Formula & System & Method & IAO-derived charge on the arsenic atom [e] & IAO partial charge on coordinated Cl [e] & Intrinsic atomic orbital (IAO) partial charge of the oxo ligand [e] & net IAO charge on coordinated hydroxide [e] & Maximum hydrogen IAO charge [e] \\
\hline
[AsOCl(OH)]⁻ dissolved in water & trigonal-pyramidal shape, multiplicity 1 & ωB97M-V/SMD//B3LYP-D4 with no outer waters & 1.19 & -0.60 & -1.09 & -0.49 & 0.385 \\